Calculated properties

Formula; Space group; Method; Result
CdIn4As4Se; R3m; HSE06; calculated E_gap 0.44 eV
LaSnSbO6; P312; HSE06; calculated smallest valence-to-conduction band separation at the same k-point 5.18 eV
BaPbP; P4/nmm; HSE06; calculated E_gap 0.00 eV
CaNbO4; P-1; G0W0 from r²SCAN (with r²SCAN's spin-orbit coupling added); "calculated min. direct gap (G0W0, incl. SOC) 5.40 eV; calculated offset of the smallest direct gap above the band gap in G0W0 with SOC 0.05 eV"
Ni2FeO4; Fd-3m; r²SCAN+U; net magnetic moment μ 0.29 μB/atom
GeSiO4; I-4; r²SCAN; calculated E_gap 5.49 eV
Ag2Ga2SeS3(20-1) surface; C2; r²SCAN+rVV10; surface formation energy 0.57 J m-2
SrPt2O4; I4_1/a; r²SCAN; K0 110 GPa
InGa3Se4; Pm; HSE06; "calculated smallest valence-to-conduction band separation at the same k-point 1.68 eV; calculated band gap with SOC 1.65 eV"
Cu2MgSiTe4(102) surface; I-42m; r²SCAN+rVV10; "ionisation potential from a semi-local functional 5.08 eV; electron affinity (semilocal DFT) 4.06 eV"
AgZnGaTe3; I-42d; HSE06; volume per atom 30.2 A^3/atom
PuMnGe; P63/mmc; r²SCAN; calculated E_gap 0.00 eV